Simulation summary

Calculations on a single F dopant replacing a host atom 2.2 Å under the Nb(110) surface (F relaxes off the site) with rev-vdW-DF2 yield a z(F) − z(top atoms of clean surface) of -3.17 Å, a Δr(F) relative to the lattice site of 1.25 Å, a r(F–nearest Nb) of 2.24 Å, a F Bader charge of -0.83 e and a largest atomic displacement in the host lattice of 0.22 Å.
With HSE06 on r2SCAN geometries, we obtain for a Ga atom (bonded to 4 O; 2.55 Å from the defect) at interstitial H (charge -1; as a hydroxyl; nearest metals Ga at 2.4 Å, In at 2.4 Å, Ga at 2.6 Å, Ga at 2.7 Å and Ga at 3.3 Å) in amorphous InGaZnO_x (In/Ga/Zn molar ratio 1/4/1) (remark: such values missed their lab check; a learned potential made the glass; metals trap two of the electrons, and in HSE06 such forms are almost never as stable as charge +1; includes a lasting rearrangement of the glass) a C_Q(⁷¹Ga) of -21.5 MHz.
Calculations on the reaction [TaO(OH)3(H2O)2] + H3PO4 ⇌ [Ta(HPO4)(OH)3(H2O)2] + H2O in aqueous solution (ligand, in any protonation state: phosphate) with PBE0-D3(BJ)/SMD//B3LYP-D4 with no outer waters (remark: not checked against measurements, and ωB97M-V/SMD's mean absolute error on binding constants is 8.1 log units) yield a log K value for the reaction at 25 °C of 8.8.
With HSE06, we obtain for a C_O center in monoclinic HfO2 [P2_1/c] (on the O site with 3 Hf neighbours at a mean 2.08 Å, net spin 1 μB at charge +1 and 0 μB at charge 0, in a metastable form at charge 0) (remark: it has rearranged away from the named sites; one charge is never the lowest (negative U)) a (+1/0) defect level above the top of the valence band of 3.41 eV and a (+1/0) defect level below the bottom of the conduction band of 2.31 eV.
With r2SCAN+rVV10, we obtain for GaN:La (33.3 cat%), layered hexagonal structure with the layers fixed flat (clamped to the wurtzite phase's (0001) plane at +1% biaxial strain, one quasi-random Ga32La16N48 cell) an effective coordination number of Ga of 3.3, a mean bond length at Ga sites of 1.920 Å, an effective coordination number of La of 4.0, a mean bond length at La sites of 2.393 Å, an effective coordination number of N of 2.5 and a mean bond length at N sites of 1.937 Å.
Calculations on perovskite CaTiO3:Y,F (1 Y_Ti + 1 F_O per 8 f.u.) (lowest arrangement found, stress-free, space group P1, pseudocubic axes a ≤ b ≤ c) with r2SCAN+rVV10 (remark: not checked against measurements; the cell is polar, so this may be a frozen ferroelectric's response; includes local shifts around the defects) yield an ionic polarisation (point-charge model, formal valences) of 9.4 μC/cm2.
Calculations on D022 Al3V(112) with a flat, clean surface (primitive surface cell) with r²SCAN (remark: not checked against measurements) yield a R_inter (fraction of electrons reflected into another band) of 0.08.
Calculations on the reaction Si-H* + ZrCl4 → Si-Cl* + ZrHCl3 (ligand's swap with surface hydrogen) on Si(100)-(2×1) with a monolayer of hydrogen (one H on every dimerized Si) (1.18 nm² cell) with r2SCAN+rVV10 yield an outward dipole moment of the cell at the transition state relative to the unreacted surface of -0.38 e Å, a transition-state Hirshfeld charge of the reacting silicon atom of 0.08 e, a transition-state Hirshfeld charge of the reacting hydrogen atom of -0.17 e, a transition-state Hirshfeld charge of the reacting zirconium atom of 0.81 e, a transition-state Hirshfeld charge of the reacting chlorine atom of -0.06 e and a change in outward dipole moment per cell from the pre-reaction to the post-reaction surface (any gaseous product removed) of -0.13 e Å.
Calculations on the gas-phase dissociative electron attachment e⁻ + BMe(OH)2 → BMe(OH) + OH⁻ with PBE0-D3(BJ)//ωB97X-D3(BJ) (remark: not checked against measurements) yield a thermodynamic energy threshold E_thr at 0 K of 4.55 eV.
With ωB97M-V//ωB97X-D3(BJ), we obtain for loss of OH⁺ from gaseous NbO(OH)⁺ to leave neutral NbO (remark: not checked against measurements) a fragmentation energy at 0 K of 10.39 eV.
Calculations on a Ga atom (bonded to 4 O; 3.97 Å from the defect) at an O vacancy holding one H (charge -1; as H on metal; the missing O was bonded to 2 In, 1 Ga and 1 Zn; nearest metals In at 2.0 Å, In at 2.2 Å, Ga at 2.2 Å, Zn at 2.3 Å and Ga at 3.5 Å) in amorphous InGaZnO_x (In/Ga/Zn molar ratio 1/3/2) with HSE06 on r2SCAN geometries (remark: such values missed their lab check; a learned potential made the glass; metals trap two of the electrons, and in HSE06 such forms are almost never as stable as charge +1) yield a C_Q(⁷¹Ga) of 16.7 MHz.
Calculations on an inhibitor layer of ethanethiol (bound by EtSH → C2H5S* + ½ H2) on bare TiN(100) slab (1.78 nm² cell) with rev-vdW-DF2//r2SCAN+rVV10 (remark: r2SCAN+rVV10 missed its lab check on layers' densities and losses; its electronic state is in doubt) yield a differential reaction energy per molecule between coverages of 5 and 5.6 nm⁻² of -0.35 eV.
Calculations on an orthorhombic (Pca2_1) ZrO2(111) ferroelectric capacitor with Ru(0001) electrodes at zero bias (6 cation planes thick, hcp Ru strained to fit the film, abrupt single-domain model, polarization counted from cubic fluorite, polarized from bottom to top, with one O vacancy in the outermost layer at the top interface, one per 46 Å², neutral cell, planes counted from the interface that the polarization points away from) with r2SCAN+rVV10 (remark: not checked against measurements) yield an out-of-plane polar shift between the cation and anion sublattices at cation layer 1 of 0.16 Å, an out-of-plane polar shift between the cation and anion sublattices at cation layer 2 of 0.18 Å, an out-of-plane polar shift between the cation and anion sublattices at cation layer 3 of 0.17 Å, an out-of-plane polar shift between the cation and anion sublattices at cation layer 4 of 0.17 Å, an out-of-plane polar shift between the cation and anion sublattices at cation layer 5 of 0.18 Å and an out-of-plane polar shift between the cation and anion sublattices at cation layer 6 of 0.22 Å.
With r2SCAN + Landauer transport, we obtain for S at the Σ17 (410)[001] symmetric tilt grain boundary in fcc Cu (substituting for Cu, 1.26 solute atoms per nm²) (remark: this method missed its lab check on pure metals' clean boundaries; may not be converged) a change in specific resistance relative to the clean grain boundary of 0.155 fΩ m², an ASR (area-specific resistance) of 0.284 fΩ m², an average reflection probability R of 24.4 % and a Landauer conductance per unit cross-sectional area of 0.8583 ×10¹⁵ S/m².
Calculations on the elementary step O2* → 2O* on Ru(10-15) with an O precoverage of 8.9 × 10¹⁴ atoms/cm² (1.35 nm² cell) with RPBE//rev-vdW-DF2 (remark: the layer rearranges into a higher form than its reference, and a lower one may exist; the search may have missed a lower arrangement of the layer) yield an E_a from the adsorbed reactant of 0.42 eV, an activation energy of the reverse reaction from the separately adsorbed products of 2.22 eV and an E_TS(covered) − E_TS(clean), both relative to the gas phase of 1.95 eV.
With LAK, we obtain for the titanium phosphide TiP2 [Pnma] (r2SCAN structure, axes b < a < c) a ⟨v_F⟩ of 4.23 ×10⁵ m/s.